First-principles data

r²SCAN run on Ti at the Σ9 (114)[1-10] symmetric tilt grain boundary in fcc Ir, one solute atom per 1.25 nm² (remark: this method missed its lab check) finished: segregation energy at the preferred site with respect to the substitutional position in bulk Ir (negative = exothermic) = -0.41 eV
optB88-vdW//rev-vdW-DF2 run on the reaction Ni(CH2CHCH2)(Cp)* → Ni(CH2CCH2)(Cp)* + H* on Si-terminated NiSi2(111) precovered with 5.2 I per nm², 1.15 nm² cell (remark: the same calculation in rev-vdW-DF2 missed its lab check on clean surfaces' barriers; any barrier to entering the layer is left out) finished: E_TS relative to the gas-phase reactant = -0.06 eV
r²SCAN run on non-crystalline In–Ga–Zn oxide with [In]:[Ga]:[Zn] = 5:1:3, In atom (neighbours O at 2.18, 2.18, 2.19, 2.21, 2.28 and 2.36 Å; nearest metal In at 3.17 Å), quenched, defect-free, sample ID 6 (remark: not checked against measurements; a learned potential made the glass) finished: initial-state In 1s core-level binding energy shift relative to the In average in the defect-free film = 0.16 eV
rev-vdW-DF2 run on SiH3(NMe2) adsorbed on bare WC(0001), ending in W, molecularly adsorbed at 1.14 per nm² finished: minimum Si-W distance between adsorbate Si and surface W = 2.55 Å
HSE06 run on C on Si's site with added H near the interface of nitrided SiO2 on the polar faces of 4H-SiC, 3.2 Å into the 4H-SiC from interface 1, the Si face, (0001), of 4H-SiC against nitrided SiO2 (remark: one site in one model; the passivant doesn't stay bonded at the defect; this method missed its lab check) finished: isotropic hyperfine constant a_iso for C-13 on the atom carrying the most spin, charge state 0 = 147.0 MHz
HSE06 ΔSCF on r2SCAN+rVV10 geometries run on hydroxylated α-Al2O3(0001) termination with 15.3 μ-OH/nm², N atom (in a molecule with no bond to the surface; bonded to 3 C; one of 2 alike) of intact adsorbed 1,3-dimethylimidazol-2-ylidene, θ = 0.73 nm⁻² (remark: not checked against measurements) finished: N 1s binding energy shift with respect to the N atom bonded to 3 C in IMe vapour = -0.28 eV
r2SCAN+rVV10 on rescaled rev-vdW-DF2 geometries run on outward migration of phosphorus at the Si/Ti-terminated (0001) surface of Ti5Si3, 2.1 P nm⁻², initial state: lowest-energy site 2.15–4.3 Å deep, final state: lowest-energy site ≤ 2.15 Å deep (remark: not checked against measurements; the slab may have a lower magnetic state) finished: overall activation energy (no ZPE) = 3.62 eV
r2SCAN-D4/SMD//B3LYP-D4 run on cleavage of the Mo–O bond by aqueous HF2⁻ in the MoO2(OH)-OMoO2OH cluster model of MoO3, 2 added explicit waters, c(etchant) = 1 mol/L, via initial addition of the new group to the metal (remark: this method missed its lab check; the metal has fewer neighbors than in many solids, so may react far more easily than its film; the metal may hold too few waters; ωB97M-V's barriers on metals are below measured ones; forms with a further bridge, which can be much lower, were left out) finished: ΔG‡ at 25 °C (maximum rise in G from the reactants or any prior minimum) = 28.4 kJ mol⁻¹, log₁₀(k_TST/s⁻¹) per bond (25 °C, [etchant] = 1 M) = 7.8